formula, symmetry, functional, atomic volume [Å³ per atom]
cadmium tin diarsenide (CdSnAs2), Ama2, WC, 28